crystal, symmetry, system, lab value, functional, remark, result
Sb₂S₂Te, R3m, "2D sheet, 2 monolayers", -, PBEsol+D3(BJ), doubtful: the gap is so narrow that the bands may be inverted, directionally averaged hole effective mass (harmonic mean) 0.744 m_0
calcium nitride hydride, R-3m, -, -, BEEF-vdW, -, computed VBM–CBM gap 2.2 eV
V₂CS, R-3m, "P-on-S substitution (P(S)), sublattice concentration 1/7", -, r2SCAN, -, DOS within ~0.4 eV of EF 0.640 states/eV per atom
güggenite (MgCu₂O₃), -, "Sb-on-Mg substitution (SbMg), sublattice concentration 1/8", -, optPBE-vdW, doubtful: it includes the strain energy of another functional's geometry, energy of substitution 3.7 eV
Ta₃MoAsP₃, Amm2, -, -, LDA, -, DOS within ~0.4 eV of EF 0.328 states/eV per atom
Sr₂ZnGa₂ (010), C2/m, 4.7 Å thick layer, -, PBEsol, -, DOS within ~0.2 eV of EF 0.640 states/eV per atom
delafossite silver indium oxide (10-10), -, 4.7 Å thick layer, -, MACE-MPA-0 (machine-learned potential), -, specific surface energy 1.3 J/m2
h-ditungsten trinitride, -, "2D sheet, 2 monolayers", -, rVV10, -, work function φ 7.1 eV
Sr₂Ca₂Zn₃ (0001), R-3m, 8.8 Å thick layer, -, PET-OMat-S (machine-learned potential), -, specific surface energy 0.1 J/m2
LiCuAl2Se4, I-42m, -, -, r2SCAN, -, C44 31.35 GPa; isotropic Poisson ratio (VRH) 0.304; longitudinal sound speed in the polycrystalline material 4.691 km s⁻¹; isotropic aggregate VS 2.490 km s⁻¹; Debye characteristic temperature from elastic data 294.7 K
Nb₃Ru₄Al (110), P4/mmm, 6.5 Å thick layer, -, r2SCAN+SOC, -, DOS within ~0.2 eV of EF 0.640 states/eV per atom
TiCu₂Al, P2/m, -, -, SOGGA, -, DOS within ~0.4 eV of EF 0.848 states/eV per atom
ordered Sr₀.₅Ca₀.₅RhGe, P4mm, "Sc-on-Ca substitution (ScCa), sublattice concentration 1/4", -, r2SCAN, -, lattice parameter a 4.168 Å; c-axis length 7.469 Å; mean dopant–neighbour distance over the 8 closest atoms 2.850 Å; ΔV/V (per-atom volumes) -0.669 %
orthorhombic BaH₄P₂O₈, -, -, -, r2SCAN, -, lattice parameter a 7.803 Å; b lattice parameter 10.31 Å; c-axis length 8.570 Å
ordered Zn₀.₅Cd₁.₅GaNO₂, P1, -, -, PBEsol, -, mixing energy relative to Zn₂GaNO₂ and Cd₂GaNO₂ in the Cmc21 structure 7.589 meV atom⁻¹
Y₂SiSe, P4/mmm, "neutral vacancy on the Y sublattice (VY) (next to 2 Se and 4 Si), supercell of 32 atoms", -, r2SCAN+SOC, -, DOS within ~0.4 eV of EF 0.322 states/eV per atom
NbW2Mo5, I4/mmm, -, -, TM, -, computed VBM–CBM gap 0.0 eV
HfCoGe, P-62m, -, -, SevenNet-l3i5 (machine-learned potential), -, incompressibility 167 GPa
cubic gallium antimonide, -, -, "band gap 0.68 eV (zinc-blende, direct)", HSE06, -, computed maximum bandgap in the neighbourhood of the Fermi energy 0.762 eV; computed energy gap between occupied and unoccupied states 0.762 eV
HfCoSi2, Cmcm, "(100) surface, 9.3 Å film", -, GAM, -, work function φ 4.3 eV
GdNi7O12, Im-3, "Zn substituting for Ni (6-fold site), 1 in 14", -, BEEF-vdW, -, DOS within ~0.4 eV of EF 0.520 states/eV per atom; spin polarisation of the electronic states near the Fermi level -25.56 %; net spin magnetic moment per cell 21.65 Bohr magnetons; maximum site-projected spin moment 6.752 Bohr magnetons
YRhPt, Imma, "neutral vacancy on the Y sublattice (VY), relative to the pure elements, supercell of 36 atoms", -, HSE06, doubtful: it includes the strain energy of another functional's geometry, formation energy E_f 2.1 eV
awaruite (Ni₃Fe), -, "Si-on-Ni substitution (SiNi), sublattice concentration 1/24", -, PET-OMat-S (machine-learned potential), -, energy of substitution -0.8 eV
nickel carbide, P6₃22, "neutral C antisite on the Ni site (CNi), 24-atom cell, Ni-rich growth conditions", -, PBEsol, -, formation energy E_f 3.2 eV
Ga₈N₂As₃PSb₂, C2, -, -, PET-MAD-S 1.6 (machine-learned potential), -, incompressibility 78 GPa
SrBi₂SnO₆, R3, "Pb-on-Sn substitution (PbSn), sublattice concentration 1/4", -, HSE06, -, computed maximum bandgap in the neighbourhood of the Fermi energy 3.137 eV; computed energy gap between occupied and unoccupied states 3.137 eV
Fe5Co4Ni, P4/m, "(110) surface, 8.8 Å film", -, SevenNet-0 (machine-learned potential), -, specific surface energy 2.1 J/m2
ordered Mg₀.₅Zn₀.₅La (110), Fm-3m, 10.7 Å thick layer, -, r2SCAN, -, DOS within ~0.2 eV of EF 0.998 states/eV per atom
ordered HfS₀.₂Se₁.₈, P3m1, "neutral O interstitial (Oᵢ), supercell of 45 atoms", -, r2SCAN+D3(BJ), -, largest host-atom relaxation distance 2.586 Å
beta-GaS, P63/mmc, "Al substituting for Ga, 1 in 16", -, rVV10, -, energy of substitution -0.6 eV
YbPdTl, P31m, "Zn substituting for Tl, 1 in 9", -, r2SCAN+SOC, doubtful, DOS within ~0.4 eV of EF 3.312 states/eV per atom
Ti₂NbSn, Ama2, "neutral vacancy on the Ti sublattice (VTi) (site 1 of 2), relative to the pure elements, supercell of 32 atoms", -, r2SCAN, -, formation energy E_f 1.8 eV